First-principles data

## ScInS3 (space group Cmc21), neutral S vacancy
HSE06+D3 results
net magnetic moment of the vacancy supercell relative to the pristine supercell: 0.00 Bohr magnetons

## CaPdBi$_2$ (space group P4/nmm)
r²SCAN results
net magnetic moment μ: 0.00 μ_B/atom

## Mg$_{32}$MnPt$_{16}$Sn$_{15}$ (space group Fmm2)
r²SCAN results
E$_f$: -0.60 eV atom⁻¹

## SrBe$_3$O$_4$(0001) slab (space group P$\bar{6}$2c)
HSE06, as a correction to r²SCAN+rVV10 results
remark: from the mean of two faces 1.7 eV apart
HSE06-calculated ionization energy (IE): 6.07 eV
EA (HSE06, most stable surface): 0.32 eV

## Hf$_3$Zr$_9$O$_4$ (space group R32)
r²SCAN+rVV10 results
crystal density: 8.37 g cm⁻³
decomposition energy (negative if stable): 4 meV per atom
crystal binding energy relative to isolated atoms: 6.87 eV atom⁻¹
total density of states (TDOS) at E$_F$: 0.34 per eV per atom

## MgPt4Cu (space group Cmmm), (010) surface
r²SCAN results
remark: on (010), nearest to Pt
r2SCAN energy of CH$_4$ fragments coadsorbed on neighboring sites: 0.18 eV

## Ba$_2$Hg (space group I4/mmm)
r²SCAN+rVV10 results
sliding barrier ΔE$_{slide}$: 6.69 meV Å⁻²
interlayer slip barrier (harder-to-shear interface if there are two): 6.69 meV Å⁻²

## Ruddlesden–Popper NaLaTiO$_4$
HSE06 results
net magnetic moment μ: 0.00 μ_B/atom

## Ti$_7$Ta$_8$SnC$_{16}$(3 0 1) slab (space group P$\bar{1}$)
r²SCAN results
workfunction: 3.66 eV

## Hg$_2$NpO$_4$ (space group C2/c)
HSE06 results
calculated bandgap: 3.35 eV

## dirubidium trimolybdate (Rb$_2$Mo$_3$O$_{10}$) (space group C2/c), neutral V$_{\mathrm{O}}$ center
r²SCAN results
net magnetic moment of the vacancy supercell relative to the pristine supercell: 2 Bohr magnetons

## NaLi$_3$SiO$_4$(1 0 1) slab (space group I4/m)
r²SCAN results
remark: may be polar
surface energy per unit area: 0.89 J/m^2

## In$_2$GeTe (space group I$\bar{4}$2d)
the study of doping limits (r²SCAN, against HSE06's band edges) results
n-type doping limit below the CBM: -0.53 eV
E$_F$ − E$_V$ at the p-type doping limit: 0.17 eV
minimum of the electron and hole doping limits: -0.53 eV

## magnesium zirconium trioxide (MgZrO$_3$) (space group R3c)
G₀W₀@r²SCAN, before the exciton results
one-shot GW bandgap before subtracting the exciton binding energy: 7.22 eV

## Sr$_2$PdAl$_2$ (space group Immm)
r²SCAN results
crystal density: 4.28 g cm⁻³
decomposition energy (negative if stable): 77 meV per atom
crystal binding energy relative to isolated atoms: 3.43 eV atom⁻¹
total density of states (TDOS) at E$_F$: 0.45 per eV per atom

## Tl$_2$Ba$_3$O$_6$ (space group I4/mmm)
HSE06 results
calculated bandgap: 0.09 eV

## Cu2ZnSnSe2S2 (space group Fmm2)
r²SCAN results
calculated smallest direct band-gap energy E$_g$,dir: 0.13 eV

## alpha-magnesium sulphate
HSE06 results
calculated bandgap: 7.87 eV

## Zn$_2$SnSiAs$_4$ (space group I$\bar{4}$)
HSEsol results
average volume per atom: 22.9 Å³ per atom

## Sc$_2$V$_3$O$_8$ (space group C2/m)
HSE06 results
calculated smallest direct band-gap energy E$_g$,dir: 1.96 eV

## zinc orthosilicate (Zn$_2$SiO$_4$) (space group I$\bar{4}$2d)
r²SCAN results
compression modulus: 150 GPa

## Ti$_2$Sn$_3$O$_{10}$ (space group P4$_2$/mnm)
r²SCAN results
net magnetic moment μ: 0.00 μ_B/atom

## YVO3 (space group Pnma), (121) surface
the study of adsorption in HSE06+D4 (starting from r²SCAN's structures) results
CO adsorption energy (HSE06+D4): -0.81 eV
H$_2$O adsorption energy (HSE06+D4): -1.27 eV
E$_{ads}$(CO) − E$_{ads}$(H$_2$O) (HSE06+D4): 0.45 eV

## hexagonal gadolinium indate
HSE06 results
calculated smallest direct band-gap energy E$_g$,dir: 3.70 eV
calculated electronic band gap E$_g$ with SOC included: 3.45 eV

## Ba$_6$Zn$_2$Ga (space group Fmmm)
r²SCAN+rVV10 results
calculated bandgap: 0.00 eV

## Ba$_2$Pd$_8$As (space group Amm2)
r²SCAN results
E$_f$: -0.56 eV atom⁻¹

## tetragonal barium titanium oxide(1 0 0) slab, slab: large
the study of adsorption in HSE06 (starting from r²SCAN's structures) results
HSE06 adsorption energy of OH: 1.18 eV

## SrInReO$_6$ (space group P$\bar{3}$1c)
r²SCAN results
compression modulus: 88 GPa

## RuPt$_{15}$Si$_8$ (space group F$\bar{4}$3m)
r²SCAN results
net magnetic moment μ: 0.00 μ_B/atom

## Ti$_4$GaN$_2$ (space group P6$_3$/mmc)
r²SCAN results
crystal density: 5.41 g cm⁻³
decomposition energy (negative if stable): 36 meV per atom
crystal binding energy relative to isolated atoms: 5.81 eV atom⁻¹
total density of states (TDOS) at E$_F$: 0.74 per eV per atom

## Bi7PtSb24S48 (space group P1)
r²SCAN+rVV10 results
remark: the magnetic order is undecided
site magnetic moment (max.): 0.33 Bohr magnetons
μ_0M_s: 0.01 T
energetic preference for ferromagnetism over the lowest-lying alternative ordering: 0.0 meV per magnetic atom

## Sr$_7$Hf(BO$_3$)$_6$(11$\bar{2}$0) slab (space group R$\bar{3}$)
HSE06, as a correction to r²SCAN results
remark: about 1.2 eV more on a face of like energy
depth of the HSE06 conduction band minimum below the vacuum level: -0.74 eV
HSE06 ionisation potential (IP) for the lowest-energy facet: 5.25 eV